With LC-ωPBE, we obtain for ordered Si0.5Sn0.5 (Imm2) (pressure: 4 GPa) a calculated Eg^dir of 4.666 eV.